r²SCAN + defect scattering theory predicts that a N interstitial (N_i) in monoclinic AuAl (#11) (cell_angle_beta 92) (remark: not checked against measurements) has an isotropic average of the dilute-limit defect resistivity per at.% of 22.0 μΩ cm per at.%, a Δρ0,a/c in the dilute limit of 31.9 μΩ cm per at.%, a residual resistivity increase per at.% of defects along [010], dilute limit of 20.4 μΩ cm per at.% and a Δρ0,c per at.% in the dilute limit of 13.6 μΩ cm per at.%.
HSE06 on r²SCAN geometries predicts that an In atom (bonded to 7 O; to 6 O without the defect; 2.64 Å from the defect) at interstitial H (charge -1; as a hydroxyl; nearest metals Ga at 2.4 Å, In at 2.6 Å, Zn at 2.7 Å, In at 2.7 Å and In at 2.9 Å) in amorphous 3:1:2 indium-gallium-zinc oxide (remark: such values missed their lab check, which had only other elements; a learned potential made the glass; metals trap two of the electrons, and in HSE06 such forms are almost never as stable as charge +1; includes a lasting rearrangement of the glass; the sign means little, as η is near 1) has a ¹¹⁵In quadrupolar coupling constant C_Q of -281 MHz.